Computed values

HfNb3O8 (space group R-3m) was studied in HSE06, where its D(E) averaged from about 0.4 eV below to about 0.4 eV above EF equals 0.382 states/eV per atom.
Within rigid-ion Morse (force field), CaSn₄O₉ (space group C2) (remark: doubtful: it relaxed to a cell whose proportions differ from the given one's by over 8%) is found to have a max. Γ phonon freq. (computed cell) of 865.5 cm^-1.
The (100) face of BaCuPS₄ (space group I4̄) (t_film = 10.1 Å) was studied in HSE06, where its mean NN distance equals 2.239 angstrom, its vertical distance between the film's topmost and bottommost nuclei equals 8.712 angstrom and its shortest interatomic distance equals 2.007 angstrom.
Within r2SCAN, bismuth selenide (space group P1̄) is found to have an a of 4.165 angstrom, a unit cell dimension b of 7.393 angstrom and a c-axis lattice parameter of 10.38 angstrom.
Within PBEsol, the (010) face of Ag₂ZnIn₂S₅ (space group Cm) (t_film = 4.0 Å) is found to have a surface energy per unit area of 0.36 J m⁻².
The (010) face of La₂ScTiO₆ (space group P2₁/c) (t_film = 11.3 Å) was studied in PBEsol, where its surface energy per unit area equals 1.13 J m⁻².
Within SevenNet-0 (machine-learned potential), YSc₂Pd₃ (space group P4/mmm) is found to have a lowest optical phonon frequency at Γ (imaginary shown as negative) of 50.67 cm^-1.
Zinc-site silver (Ag(Zn)) (site 1 of 3) in Ca₂Zn₃Al (space group Cm) (with 16.7% silver) was studied in PBEsol, where its D(E) averaged from about 0.4 eV below to about 0.4 eV above EF equals 0.501 states/eV per atom.
Within PET-OMAD-S (machine-learned potential), Hf substituting for V in AlB2-type VB2 (space group P6/mmm) (1 in 8) is found to have a substitution energy E_sub of -0.04 eV.
Within AM05, Al₃InGa₂Te₆ (space group Cm) (remark: doubtful: it includes the strain energy of another functional's geometry) is found to have a formation enthalpy of -0.22 eV/atom.
Within PET-MAD-S 1.6 (machine-learned potential), Mg₃Hf₂TaN₆ (space group C2/m) is found to have an incompressibility of 198 GPa.
A (001) surface slab of TiCoGa₂ (approximately 9 Å thick, indexed in the ordered unit cell, with Al on the outermost Ga sites) was studied in r2SCAN, where its D(E) averaged from about 0.2 eV below to about 0.2 eV above EF equals 0.377 states/eV per atom.
MoIr₆Ga (space group P4/mmm) was studied in HSE06, where its D(E) averaged from about 0.4 eV below to about 0.4 eV above EF equals 0.416 states/eV per atom, its shear modulus (VRH average) equals 195.6 GPa, its Hill-averaged Young's modulus equals 493.0 GPa, its C11 equals 636.6 GPa, its C12 equals 143.4 GPa and its C13 equals 238.0 GPa.
Neutral zinc on the titanium site (Zn(Ti)) in TiCu₃Zn₄ (space group P4/mmm) (32-atom simulation cell, with respect to the elemental phases) was studied in SOGGA (remark: doubtful: it includes the strain energy of another functional's geometry), where its energy of formation equals 0.65 eV.
Within MS-B86bl, In substituting for Si in Rh3Si (space group I4/mcm) (1 in 8) (remark: doubtful: it includes the strain energy of another functional's geometry) is found to have a substitution energy E_sub of 2.36 eV.
Within rVV10, ZrSn₃S₇Se (space group Pm) is found to have a shear modulus (VRH average) of 18.80 GPa, a Hill-averaged Young's modulus of 47.84 GPa and a Poisson's ratio (Hill) of 0.272.
Within HSE12s, the (110) face of Sc₂RuCo (space group Fm3̄m) (t_film = 11.0 Å) is found to have a D(E) averaged from about 0.2 eV below to about 0.2 eV above EF of 0.554 states/eV per atom.
Al substituting for Mg in MgV2O4 (space group Imma) (1 in 4) was studied in BEEF-vdW (remark: doubtful: it includes the strain energy of another functional's geometry), where its substitution energy E_sub equals 0.21 eV.
Cd₃Zn₃S₄Se₂ (space group Cm) was studied in PBEsol, where its orientationally averaged effective hole mass (harmonic average) equals 0.290 m₀.
Aluminum-site zirconium (Zr(Al)) (6-fold site) in δ-Al₃Ni₂ (space group P3̄m1) (1 out of 18) was studied in SCAN (remark: doubtful: it includes the strain energy of another functional's geometry), where its substitution energy E_sub equals 1.52 eV.
Within vdW-DF2, YZr₃ (space group P6₃/mmc) is found to have a D(E) averaged from about 0.2 eV below to about 0.2 eV above EF of 0.964 states/eV per atom.
The (110) face of VCo₂Ga (space group Fm3̄m) (t_film = 6.0 Å) was studied in PBEsol, where its surface energy per unit area equals 2.27 J m⁻².
A neutral missing cobalt atom (v(Co)) (site 1 of 4) in TiTa₂NbCo₈ (space group Pmm2) (24 atoms/cell) was studied in r2SCAN (remark: doubtful), where its mean outward displacement of first-shell atoms from the defect site equals -0.095 angstrom and its maximum host-atom displacement equals 0.137 angstrom.
Within r2SCAN, TiWCo₄Ru₂Al₄ (space group Pmm2) is found to have a ρ_calc of 8.462 g/cc, a mean NN distance of 2.509 angstrom, an a of 2.964 angstrom, a unit cell dimension b of 4.163 angstrom, a c-axis lattice parameter of 12.37 angstrom and a mean separation ⟨d⟩ between ruthenium and its 8 closest neighbors of 2.563 angstrom.